Formula & Symmetry & System & Theory & Remark & Average DOS within approximately ±0.2 eV of the Fermi level [states/eV per atom] \\
\hline
Ni$_{3}$Cu$_{5}$ & P4mm & - & rSCAN & - & 0.817 \\
indium(II) telluride & Pm-3m & - & DFT-HSE06 & doubtful: the k-mesh, or the interpolation on it, may be too coarse & 0.492 \\
Nb$_{4}$Al$_{3}$ & I4/mmm & biaxially strained by +3% in the (001) plane & r2SCAN+rVV10 & - & 0.858 \\
Cu$_{2}$PbTe$_{3}$ & Imm2 & - & MS-PBEl & - & 0.532 \\